Calculated properties

Calculations on rhombohedral Cd4BeSSe4 (space group R3m, No. 160) with DFT (PBEsol) yield a reciprocal of the direction-averaged inverse hole effective mass of 0.238 m0.
With WC, we obtain for RbSeS2 (space group P1) a reciprocal of the direction-averaged inverse hole effective mass of 1.032 m0.